Nb2Pt2GeSi (Pmc2_1), using the Nb2Ni2GeSi cell parameters
functional: GGA-PBEsol
density of states within about 0.4 eV of the Fermi level: 0.522 states/eV per atom

Hf3TaS2Te5Se (Pm), +1.5% (010) biaxial strain
functional: MS-B86bl
density of states within about 0.4 eV of the Fermi level: 0.383 states/eV per atom

RePdO4 (P21/c)
functional: r²SCAN
density of states within about 0.4 eV of the Fermi level: 0.397 states/eV per atom

FeBi2PbO6 (R3), R3 site ordering, fraction of unlike pairs = 42%
functional: optPBE-vdW
density of states within about 0.4 eV of the Fermi level: 0.274 states/eV per atom
spin polarisation near the Fermi level: 13.32 %
largest spin moment on one atom: 3.417 μB

Ir2Rh4Al3Ga3 (Pmmm), +0.8% uniaxial strain along [100]
functional: GGA-PBEsol
remark: doubtful: the average over energy may be far from the value at the Fermi level itself, and can even change the other way
density of states within about 0.4 eV of the Fermi level: 0.365 states/eV per atom

ScNi4As2 (P4_2/mnm)
functional: HSE
density of states within about 0.4 eV of the Fermi level: 0.449 states/eV per atom

Ni2GeS4 (Fd-3m)
functional: GGA-PBEsol
density of states within about 0.4 eV of the Fermi level: 0.653 states/eV per atom

Ca3Zn2Ga (P-3m1)
functional: GGA-PBEsol
density of states within about 0.4 eV of the Fermi level: 0.568 states/eV per atom

Nb2Mn3Pd (P6_3/mmc)
functional: r²SCAN-L
density of states within about 0.4 eV of the Fermi level: 0.975 states/eV per atom

Zr3Bi2P (Cmcm)
functional: GGA-PBEsol
density of states within about 0.4 eV of the Fermi level: 0.556 states/eV per atom
shear modulus (Hill average): 65.45 GPa
Young's modulus (Hill average): 164.0 GPa
Poisson's ratio (Hill average): 0.253
longitudinal speed of sound in a polycrystal: 4.659 km/s
transverse speed of sound in a polycrystal: 2.680 km/s

V2RuIrRh8 (C2/m)
functional: r²SCAN
density of states within about 0.4 eV of the Fermi level: 0.886 states/eV per atom

Ti3Ir2NiIn2Si (Amm2), Pm order with 55% unlike pairs
functional: r²SCAN
remark: doubtful: a label or description may not fit the structure that was computed
density of states within about 0.4 eV of the Fermi level: 0.503 states/eV per atom
energy relative to the Amm2 order: 11.97 meV/atom

Fe6Cu3PdNi2 (P4/mmm)
functional: HISS
density of states within about 0.4 eV of the Fermi level: 0.355 states/eV per atom
spin polarisation near the Fermi level: -43.75 %
largest spin moment on one atom: 3.288 μB

FeIr6Al (P4/mmm), 120° magnetic spiral
functional: vdW-DF-cx
density of states within about 0.4 eV of the Fermi level: 0.959 states/eV per atom
largest spin moment on one atom: 2.215 μB

Ni2Fe2Co2Pd (Pm), Pm site ordering, fraction of unlike pairs = 42%
functional: r²SCAN
density of states within about 0.4 eV of the Fermi level: 0.904 states/eV per atom
spin polarisation near the Fermi level: -70.90 %
largest spin moment on one atom: 2.859 μB

AgAlTe2 (Amm2)
functional: r²SCAN
density of states within about 0.4 eV of the Fermi level: 0.148 states/eV per atom
energy relative to the I-42d order: 112.4 meV/atom